Simulation summary

1. monoclinic Ge$_7$Si$_5$ (space group Cm), P$_\text{Si}$ center (site 1 of 5), 10% P substitution: GFN1-xTB (tight binding) calculated gap between filled and empty levels 0.000 eV
2. platinum diarsenide, (001)-cut slab, ca. 11 Å thick, outermost arsenic exchanged for bismuth: LDA density of states within about 0.2 eV of the Fermi level 0.482 states/eV per atom
3. TiVSi4 (space group P21/m), (010) surface, 5.3 Å film: PBE work function 4.56 eV
4. rhombohedral CdSnTe$_3$(11-20) surface (space group R3m), 6.6 Å slab: PBE work function 4.85 eV
5. orthorhombic MgZn$_2$O$_3$(100) surface (space group Cmc2$_1$), 14.6 Å slab: PBEsol ionization potential 6.41 eV
6. rhombohedral V$_3$CrTe$_6$ (space group R-3): PET-OMat-S (machine-learned potential) elastic constant C44 26.89 GPa, highest zone-centre vibration of the computed cell 224.9 cm⁻¹, Poisson's ratio (Hill average) 0.331, longitudinal speed of sound in a polycrystal 3.319 km/s, transverse speed of sound in a polycrystal 1.667 km/s, elastic Debye temperature 190.5 K
7. rhombohedral ordered NaCl$_{0.5}$Br$_{0.5}$(11-20) surface (space group R-3m), 11.9 Å slab: HSE06@PBE calculated smallest direct gap 5.257 eV
8. Ca2In2O5 (space group Ima2), Ge substituting for In (4-fold site), 1 in 8: PET-OMat-S (machine-learned potential) substitution energy -0.21 eV
9. B20 MnSi (space group P213), (001) surface, 6.8 Å film: LDA net moment 0.91 μB per atom
10. rhombohedral ordered Ga$_{0.5}$Al$_{0.5}$P$_{0.5}$Sb$_{0.5}$(11-20) surface (space group R3m), 4.1 Å slab: HSE06@PBE calculated band gap 2.31 eV
11. monoclinic NbMoS$_4$ (space group C2/m), atomically thin sheet, 1 ML: PBE work function 6.05 eV
12. tetragonal SrAl$_4$ (space group I4/mmm): PBE energy of formation -0.23 eV per atom
13. orthorhombic ordered In$_{0.75}$Ga$_{0.25}$P$_{0.75}$As$_{0.25}$ (space group Pmm2), Cd$_\text{In}$ center (next to 1 As and 3 P), 16.7% Cd substitution: PBE+D3(BJ) calculated widest gap near the Fermi level 0.322 eV, calculated gap between filled and empty levels 0.000 eV
14. orthorhombic BiVN$_2$F$_2$(010) surface (space group Cmmm), 11.3 Å slab: PBE net moment 0.13 μB per atom
15. trigonal SrMg$_2$FeH$_8$ (space group P-3m1): PBE energy of formation -0.39 eV per atom
16. Hg2ZnSSe2 (space group Cm): Stillinger-Weber (force field) volume 25.2 Å³ per atom
17. tetragonal FeTe (space group P4/nmm), sheet, 1 layer: PBE+D3(BJ) (remark: doubtful) density of states within about 0.2 eV of the Fermi level 0.487 states/eV per atom, spin polarisation near the Fermi level 5.48 %
18. hexagonal SrPtAs(11-20) surface (space group P6$_3$/mmc), 6.3 Å slab: LDA mean distance to the nearest neighbour 2.636 Å, distance between the film's outermost nuclei 4.411 Å, shortest distance between two atoms 2.364 Å
19. monoclinic HfMoS$_4$ (space group Pm), atomically thin sheet, 1 ML: PBE+D3(BJ) work function 6.14 eV
20. orthorhombic ordered Sn$_{0.25}$Si$_{0.75}$O$_2$ (space group Immm): r2SCAN lattice constant a 5.635 Å, lattice constant b 6.039 Å, lattice constant c 6.246 Å
21. tetragonal rubidium tetrachloroplatinate (space group P4/mmm): PBEsol calculated band gap 1.95 eV
22. monoclinic TiPdSi$_2$ (space group P2$_1$/m): PBEsol lattice constant a 4.873 Å, lattice constant b 3.514 Å, lattice constant c 6.900 Å, density 5.927 g/cm³, mean distance to the nearest neighbour 2.422 Å, β of the conventional cell 93.47 °
23. LaAlH6 (space group R-3m), (11-20) surface, 6.4 Å film: PBE (remark: doubtful: it includes the strain energy of another functional's geometry) surface energy 0.40 J/m²
24. orthorhombic Ba$_2$BiSbO$_4$Cl$_2$ (space group Amm2): r2SCAN lattice constant a 5.631 Å, lattice constant b 5.888 Å, lattice constant c 12.98 Å
25. orthorhombic Au$_2$PbP$_2$ (space group Cmcm), Sb$_\text{Pb}$ center, 1 of 6 replaced: PBEsol lattice constant a 3.231 Å, lattice constant b 11.35 Å, lattice constant c 11.20 Å, mean distance from the doped site to its 9 nearest neighbours 3.133 Å, change in volume per atom -0.286 %
26. rock-salt HfN (space group Fm-3m), neutral Hf vacancy, 32-atom cell: r2SCAN density of states within about 0.4 eV of the Fermi level 0.280 states/eV per atom
27. triclinic ordered Si$_{0.5}$Ge$_{1.5}$N$_2$O (space group P1), V$_\text{O}^{×}$ center (next to 2 Ge), supercell of 30 atoms: PBE calculated widest gap near the Fermi level 2.895 eV, calculated gap between filled and empty levels 2.895 eV
28. alpha-cristobalite SiO2 (space group P41212), neutral Cu interstitial, 24-atom cell: PBEsol largest shift of a host atom 0.046 Å
29. ScSbSeSTe, atomically thin sheet: LDA (remark: doubtful) electron affinity 5.06 eV
30. hexagonal NaBeAs(11-20) surface (space group P6$_3$/mmc), 9.6 Å slab: r2SCAN mean distance to the nearest neighbour 2.387 Å, distance between the film's outermost nuclei 7.969 Å, shortest distance between two atoms 2.046 Å
31. rhombohedral ZnSiSb$_2$ (space group R3m): PBEsol density of states within about 0.2 eV of the Fermi level 0.218 states/eV per atom, mean Fermi velocity 4.548 10⁵ m/s
32. monoclinic ordered Sn$_{0.5}$Ge$_{0.5}$Sb$_2$Te$_4$ (space group C2/m), atomically thin sheet, 2-layer: LDA ionization potential 4.66 eV